crystal & space group & case & theory & remark & result \\
\hline
Al_3 on clean Ti-terminated TiN(111) & - & most stable horizontal arrangement & GGA-PBEsol & the slab's magnetism may be an artefact & min. d(Al–Al), intracluster 2.66 angstrom; minimum distance to surface Ti atoms 2.68 angstrom; total Bader charge of the cluster -1.26 e; cluster net spin magnetic moment from Hirshfeld analysis 0.0 Bohr magnetons; cluster adhesion energy referenced to the unrelaxed gas-phase cluster in its supported shape (positive means bound) 8.57 eV \\
zinc-blende gallium phosphide & - & Ga vacancy (VGa), charge -1, spin 1, about C3v symmetry, nucleus: Ga with 4 P at 2.34 to 2.37 Å, 2.34 Å from the atom with the most spin, mean of 3 alike & HSE & - & atomic spin population (Voronoi partitioning) 0.006 electrons; s-projected spin magnetization within the atom's PAW sphere -0.003 electrons; p-orbital spin population in the atom's PAW sphere -0.002 electrons; d-orbital spin population in the atom's PAW sphere 0.008 electrons \\
a-In–Ga–Zn–O with cation ratio In:Ga:Zn = 1:1:2 & - & In atom (bonded to 6 O; to 5 O without the defect; 3.82 Å from the defect) at interstitial H (charge -1; as H on metal; nearest metals Zn at 1.5 Å, In at 2.0 Å, In at 3.3 Å, Zn at 3.6 Å and In at 3.7 Å) & LAK on r2SCAN geometries & such values missed their lab check, which had only other elements; a learned potential made the glass; usually not the lowest form at this charge; includes a lasting rearrangement of the glass & nuclear quadrupole interaction constant C_Q(¹¹⁵In) -267 MHz \\
pristine (101) face of TiO2 in the anatase structure & - & ordered monolayer of the thiol C12H26S (R-SH → RS* + H*, R = dodecyl, H* on a surface anion), 3.45 molecules/nm², 2 per cell & r2SCAN+rVV10 on rev-vdW-DF2 geometries & not checked against measurements; protons moved, so the layer isn't quite the equation's product & ΔE_rxn per molecule (vs uncoated surface + gas, negative if favourable) -1.75 eV \\
H-covered Ge(111) & - & reaction H(g) + H* → H2(g) (abstraction by a radical) at a surface Ge atom, periodic surface cell, 1.25 nm² & HSE06-D3(BJ)//r2SCAN+rVV10 with a CCSD(T) cluster correction & not checked against measurements & E(separated products) − E(separated reactants) -1.44 eV; energy change from separated reactants to products still adsorbed on the surface -1.47 eV; energy of desorption of the gaseous product 0.03 eV \\
acid attack by aqueous H3O⁺ on the silicon nitride model cluster Si(NH2)2F-NHSiH3 with hydrolysis of its Si–N bond & - & explicit solvation by 2 further H2O, 1 mol dm⁻³ etchant, by an associative mechanism & B3LYP-D4/C-PCM & this method missed its lab check; probably overstates the barrier, as another protonated group would leave first; another path, with a much lower barrier, may be taken instead; ωB97M-V's Si-N barriers are far below those from measured etch rates & Gibbs free energy at 25 °C of the upper point relative to the lower point (points taken from the ωB97M-V barrier) 50.2 kJ/mol \\
monoclinic HfO2 & P21/c & Cr on Hf's site & HSE & this method missed its lab check on levels & 300 K emission peak width (FWHM) for capture of a CBM electron by the 0 charge state 0.76 eV \\
InP (F-43m) with Ge on 3.7% of the In sites (7.3×10²⁰ cm⁻³) & - & periodic array of neutral dopants, at the undoped r2SCAN+rVV10 lattice, no spin-orbit coupling & HSE06 on r2SCAN geometries & this method missed its lab check & theoretical Δ(E_C − E_V) of the pristine host with the same density n of jellium-compensated electrons -0.043 eV; shift of the absorption edge to higher energy in the dopant-free host with the same number of extra electrons in jellium 1.085 eV; electron optical effective mass (undoped host, same electron concentration, jellium background) 0.271 m0; Drude plasma frequency of the pristine host with the same electron concentration and a uniform compensating background 1.92 eV \\
reaction Al(CH3)2Cl* → Al(CH3)2* + Cl* on Al-terminated γ-TiAl(110) precovered with 8.8 Cl per nm² & - & cell cross-section 1.37 nm^2 & optB88-vdW//rev-vdW-DF2 & the same calculation in rev-vdW-DF2 missed its lab check on clean surfaces' barriers; the surface itself rearranges; the layer rearranges into a lower form than its reference; an adsorbed state may be short-lived; the barrier may be far too high, as the path may not begin at the reactant's lowest pose; counts from the reactant's rearranged layer; the search may have missed a lower arrangement of the layer; may include a further rebuilding of the surface; the layer is metastable; getting through the layer probably has a higher barrier & transition-state energy relative to the adsorbed reactant 1.41 eV \\
N-covered RuAl(110) at a coverage of 12.0 N atoms/nm², starting from the clean surface & - & 1.00 nm^2 surface supercell & r2SCAN+rVV10 & a rebuilt layer, which a real surface needn't reach; from a provisional projection; r2SCAN+rVV10's magnetism here may be an artefact & initial mean ICOHP of the Al–Ru back bonds that survive modification, for surface Al that ends up lifted and bonded to 3 added N -2.08 eV; average ICOHP of the intact Al–Ru back bonds after modification for a lifted surface Al atom bonded to 3 added N -0.58 eV \\
m-HfO2 (space group P21/c) with substitutional La at 6.25% and Si at 3.12% of cation sites plus charge-compensating vacancies at 1.56% of O sites & - & stress-free, Hf29La2SiO63 SQS supercell, one configuration & r2SCAN+rVV10 & not checked against measurements & min(a_pc, b_pc, c_pc) 5.148 angstrom; intermediate pseudocubic lattice parameter 5.202 angstrom; longest pseudocubic lattice constant 5.308 angstrom \\
dissociation of adsorbed SiHBr3 into SiBr3* and H* on Si-terminated t-WSi2(112) (tetragonal) & - & - & RPBE//rev-vdW-DF2 & not checked against measurements & reaction energy with each species adsorbed separately -1.34 eV \\
rutile TiO2 & - & P42/mnm film, (001) orientation, in-plane lattice interpolated 50% from unstrained toward IrO2 & GGA-PBEsol & not checked against measurements & lowest zone-centre optical mode frequency (24-atom cell, LO–TO splitting neglected) 38 1/cm; highest long-wavelength optical phonon frequency (24-atom cell, no longitudinal-transverse splitting) 818 1/cm \\
Sb adatom on a freestanding 2H-WS2 monolayer & - & - & dielectric-dependent range-separated hybrid r2SCAN & a charge is only barely stable & favoured charge state q for E_F in the middle of the gap 0.00 e; q_max (stable charge states) 1 e; lower end of the range of stable charges -1 e \\
CH3C(CH2)OH adsorbed on Ni(111) & - & - & optB88-vdW//rev-vdW-DF2 & the same calculation in rev-vdW-DF2 missed its lab check on binding energies & G_ads (harmonic), 10 Pa, 200 °C 0.21 eV; G_ads (harmonic), 10 Pa, 300 °C 0.48 eV; G_ads (harmonic), 10 Pa, 400 °C 0.75 eV \\
a-InGaZnO4 (low density, 5.24 g/cc) & - & In atom (bonded to 5 O at 2.06 to 2.27 Å), quenched structure 4, no defects & HSE06 on r2SCAN geometries & such values missed their lab check, which had only other elements; a learned potential made the glass & nuclear quadrupole interaction constant C_Q(¹¹⁵In) -246 MHz \\
antipolar orthorhombic (Pbca) Hf0.5Zr0.5O2 with Ta on 6.25% of the cation sites and N on 3.12% of the anion sites & - & stress-free, one quasi-random Hf15Zr15Ta2O62N2 cell & r2SCAN+rVV10 & - & CN_eff(Ta) 6.8; mean bond distance of Ta to its bonded neighbours 2.066 angstrom; CN_eff(Hf) 6.8; mean bond distance of Hf to its bonded neighbours 2.135 angstrom; CN_eff(Zr) 6.8; mean bond distance of Zr to its bonded neighbours 2.151 angstrom \\
Ti in place of one Si atom 4.1 Å below the Si-terminated NbSi2(10-12) surface & - & - & r2SCAN+rVV10 on rescaled rev-vdW-DF2 geometries & the same calculation in rev-vdW-DF2 missed its lab check on pure metals & substitutional energy of Ti at the Si site (μ_Ti and μ_Si from the pure solids) 0.96 eV \\
low-cristobalite SiO2(101) (single-silanol coverage: 4.9 nm⁻²) & - & band of the rock of CH3 bonded to C (mixed with the C-C stretch of CH3 bonded to C; the 3rd highest in wavenumber of 4 such; 6 modes per cell) at the reacting site after the step O-H* + Mo(NtBu)2(NMe2)2 → O-Mo(NtBu)2(NMe2)* + HNMe2, supercell cross-section 1.6 nm² & GGA-PBEsol & not checked against measurements; the product may have lower forms; rough, from few k-points & IR band intensity per simulation cell (sum over both field directions parallel to the surface) 7.2 km/mol \\
[Ta(NCS)(OH)4(H2O)](aq) & - & distorted octahedral, singlet, ligand bound by 1 N; ligand, in any protonation state: thiocyanate & B3LYP-D4/C-PCM with no outer waters & - & Ta–N(ligand) distance 2.156 angstrom; d_min(Ta–OH) 1.913 angstrom; max. tantalum–hydroxide bond length r(Ta–OH) 1.942 angstrom; Ta–O_w bond distance 2.289 angstrom \\
amorphous In-Zn-O with In:Zn = 2:1 & - & O atom (neighbours Zn at 1.98 Å (which has 4 O), Zn at 2.03 Å (5 O), In at 2.21 Å (6 O), In at 2.30 Å (5 O); 2.4 Å from the defect) at interstitial H (charge 0; as H on metal; nearest metals Zn at 1.7 Å, In at 2.3 Å, Zn at 2.4 Å, Zn at 2.6 Å and In at 3.2 Å) & LAK on r2SCAN geometries & a learned potential made the glass; the structure isn't a minimum in HSE06; this form is never the stable one in HSE06 & s-projected atomic spin population (PAW sphere) 0.003 electrons; p-orbital spin population in the atom's PAW sphere 0.082 electrons \\
cubic boron arsenide & F-43m & Ni replacing B (NiB), 1 × 10^20 defects per cm^3, each with charge -1 and 2 unpaired electrons, no phonon scattering by free carriers & PBEsol (partly with r2SCAN force constants) + T-matrix and Boltzmann transport & the same calculation in r2SCAN missed its lab check on dopants that give free carriers; leaves out scattering by the defect's spin or reorientation; from a small supercell, whose images affect the defect strongly; sensitive to a small gap between the defect's levels & loss of lattice thermal conductivity (LTC) at 300 K 93 %; extra thermal resistivity at T = 300 K 10 m K/kW \\
AlF2* dissociation to AlF* + F* at the (0001) surface of ruthenium & - & - & optB88-vdW//rev-vdW-DF2 & the same calculation in rev-vdW-DF2 missed its lab check & transition-state energy relative to the adsorbed reactant 1.01 eV \\
WCl5 on an amorphous Al2O3 film surface with [OH] = 7.2 nm⁻² & - & adsorbed without dissociation, 0.90/nm² & RPBE-D3//r2SCAN+rVV10 & not checked against measurements; one small patch, and a learned potential made the glass; the surface is metastable, as it has a lower form & E_slab+ads − E_slab − E_ads,free -1.96 eV \\